[HSE06] Gd2Y2CBr5 (C2/m): calculated band gap = 0.00 eV
[r2SCAN+rVV10] hexagonal La3ZnGaSe7 (P63): calculated band gap = 2.01 eV
[HSE06] trigonal YScAg2Ge2 (P3m1): calculated band gap = 0.00 eV
[HSE06] cubic Ba2CuTaO6 (Fm-3m): calculated band gap = 2.00 eV
[GW (G0W0 from r2SCAN)] Li2ZrF6 (P-31m): calculated band gap = 11.59 eV
[HSE06] monoclinic SiTe2 (P21/c): calculated band gap = 1.40 eV
[HSE06] monoclinic BiMn2GaS6 (P21/m): calculated band gap = 0.00 eV
[r2SCAN] monoclinic Ag2MgZr2F14 (C2/m): calculated band gap = 1.12 eV
[r2SCAN+rVV10] orthorhombic Cs5TaS4Br2 (Amm2): calculated band gap = 3.35 eV
[HSE06] monoclinic Sn4Te3Se (P2/c): calculated band gap = 0.00 eV
[HSE06] tetragonal FrTlTe2 (I4/mcm): calculated band gap = 0.92 eV
[HSE06] monoclinic Bi2RhS4 (C2/m): calculated band gap = 0.19 eV
[HSE06] cubic Fr2ZnF6 (Fm-3m): calculated band gap = 2.08 eV
[r2SCAN] orthorhombic YV2Fe10 (Immm): calculated band gap = 0.00 eV
[r2SCAN] BaNpNbO6 (P-31c): calculated band gap = 0.77 eV
[GW (G0W0 from r2SCAN)] briartite (Cu2FeGeS4): calculated band gap = 1.20 eV
[r2SCAN] monoclinic Ba2PdRhO6 (C2/m): calculated band gap = 0.00 eV
[r2SCAN+rVV10] trigonal HgInUCl6 (P-31c): calculated band gap = 0.85 eV
[r2SCAN] orthorhombic YCmS3 (Cmcm): calculated band gap = 1.18 eV
[HSE06] monoclinic Ca3LaMn4O12 (Pm): calculated band gap = 0.00 eV
[HSE06] monoclinic double perovskite La2MgHfO6: calculated band gap = 6.18 eV
[HSE06] triclinic C9H13Cl2N3O (P-1): calculated band gap = 2.80 eV
[HSE06] orthorhombic K2ZrH6 (Ama2): calculated band gap = 4.26 eV
[r2SCAN] orthorhombic La3YGe2C (Immm): calculated band gap = 0.00 eV